DFT results

crystal, space group, case, theory, remark, result
wurtzite AlN, P63mc, "Ge on Al's site next to Ge on Al's site, charge +1, spin 1/2, about Cs symmetry", r2SCAN on HSE06 geometries, this charge is never the stable one, total spin population on the Al atoms 0.10 electrons; total spin population on the Ge atoms 0.31 electrons; total spin population on the N atoms 0.59 electrons
corundum (Al₂O₃), -, "Ca substituting for Al, defect charge +2, electron spin 3/2, point symmetry ~C3", HSE, the ground state is unsure, total spin population on the Al atoms -0.04 electrons; total spin population on the Ca atoms 0.04 electrons; total spin population on the O atoms 3.00 electrons